Computed values

Crystal	Symmetry	Functional	Result
Ge7Se3	Amm2	hybrid DFT (HSE06)	calculated E_gap 0.00 eV
Bi4CaSi3O13	P63, No. 173	hybrid DFT (HSE06)	calculated minimum vertical gap between the valence and conduction bands 4.88 eV